hexagonal Rh₂Zn₃Sn₂ [No. 194]; r²SCAN; nearest-neighbour bond length d(Rh–Zn): 2.46 Å; Zn–Zn nearest-neighbor distance: 2.54 Å; nearest-neighbour bond length d(Rh–Sn): 2.71 Å
orthorhombic Ca₂Ag₃In₅ [No. 36]; r²SCAN; nearest-neighbour bond length d(Ag–In): 2.79 Å; nearest-neighbour bond length d(Ca–Ag): 3.11 Å